DFT results

W impurity at the Σ9 (221)[1-10] symmetric tilt grain boundary in face-centered cubic Ir, solute on the Ir site 2.4 Å away from the interface plane, boundary area of 0.89 nm² per solute atom | r2SCAN meta-GGA (remark: this method missed its lab check) | segregation energy from a substitutional site in bulk Ir (negative if bound) 0.34 eV
cubic SrTiO3 (Pm-3m) with Sb on 3.7% of the Ti sites (6.2×10²⁰ cm⁻³), periodic array of neutral dopants, at the undoped r2SCAN lattice, no spin-orbit coupling | LAK on r2SCAN geometries (remark: the same calculation in HSE06 missed its lab check; forms that distort the whole host were lower) | computed change in the band gap on doping (between the host-like band edges) 0.110 eV
bilayer of BiTeI (Te-Bi-I from the bottom) with its upper layer shifted 7/12 of the cell's long diagonal from AbC CbA stacking, sites lettered from the bottom, anions in capitals, AbC AcB is at 1/3 | r2SCAN+rVV10 (remark: not checked against measurements) | energy relative to AbC AcB stacking 10.30 meV per unit cell | interlayer spacing between the facing atomic planes 3.393 Å | electrostatic potential step (vacuum above minus below) -807.1 mV
NaCl in Fm-3m, under (110)[1-10] shear, all other stress components relaxed | RPBE (remark: not checked against measurements; in r2SCAN an instability sets in before the peak) | engineering shear strain at the peak stress 21 %
diamond cubic Si in Fd-3m, C on Si's site next to Te on Si's site, in its lowest form at each charge | r2SCAN meta-GGA | relaxation volume (charge 0) -7.0 Å³ | slope of the formation energy with tensile biaxial strain in the (001) plane (charge 0) 54 meV/% | slope of the formation energy with tensile strain under uniaxial stress along [110] (charge 0, minimum over orientations) -43 meV/% | slope of the formation energy with tensile strain under uniaxial stress along [110] (charge 0, maximum over orientations) 94 meV/%
CO adsorbed on Si-terminated Mo3Si(110) precovered with 3.0 CO per nm², simulation cell of 1.35 nm² in the surface plane | RPBE//rev-vdW-DF2 (remark: the same calculation in rev-vdW-DF2 missed its lab check on clean surfaces) | adsorption energy (negative if bound) -1.22 eV | change in adsorption energy from the clean surface (positive if weaker) 0.08 eV
insertion channel of the gas-phase SiCl2 + W(CH3)6 reaction leading to W(SiCl2CH3)(CH3)5 | ωB97X-D3(BJ) | W-C distance (broken bond, in the product) 4.00 Å | W-C Mayer bond order (broken bond, in the product) 0.00 | W-Si distance (new bond in the product) 2.49 Å | W-Si Mayer bond order (new bond in the product) 0.93 | Si-C distance (new bond in the product) 1.87 Å | Si-C Mayer bond order (new bond in the product) 1.18
Ga vacancy (V_Ga) near the heterojunction of pseudomorphic Al0.25Ga0.75N with GaN(0001), in Al0.25Ga0.75N, 4.2 Å from interface 1 (GaN (0001), Ga face, against Al0.25Ga0.75N), 4 N first neighbours | HSE06 hybrid DFT (remark: one site in one model; this method missed its lab check) | isotropic N-14 hyperfine coupling of the atom with the most spin (charge state -2) 35.0 MHz